Compound  Symmetry  System  Functional  Remark  Theoretical band-gap energy [eV]  experiment
BiSb3SeTe5  Pm  on the lattice of InSb3SeTe5  B1WC  -  0.44  -
SnMgO3  Cmcm, No. 63  -  TM  -  2.11  SnMgO3 (phase not stated): optical gap = 3.38 eV (film, direct allowed, spray-deposited from 1:1 Mg:Sn solution, annealed at 500 C, Tauc plot)
Ca3BaTe4  Pm-3m, No. 221  -  r²SCANh  -  2.45  -
A-type Y2O3  -  -  evGW@r²SCAN  -  6.61  Y2O3 (Ia-3): band gap = 5.5 eV
OsCa2O6  P-3, No. 147  -  DFT-r2SCAN  doubtful: two programs disagree under PBEsol  1.27  -
ZrNa2Li2S3Se  P1, No. 1  -  DFT-HSE06  -  3.38  -
Cd2SiGePSbAs2  P1, No. 1  -  DFT (LDA)  doubtful: the gap is so narrow that the bands may be crossed or inverted  0.09  -
TiHfN2S  I4mm, No. 107  (001) in-plane biaxial strain of +0.5%  LC-ωPBE+SOC  -  6.47  -
ZnW2Se4  Fd-3m, No. 227  -  DFT-r2SCAN  -  0.00  -
Sn2AuCo  P-3m1, No. 164  -  DFT-r2SCAN  -  0.00  -
α-GeSe  -  -  DFT-HSE06  -  1.43  band gap = 1.16 eV (orthorhombic)
AgAl2S3I  Cm  -  DD-r²SCANH  -  3.69  -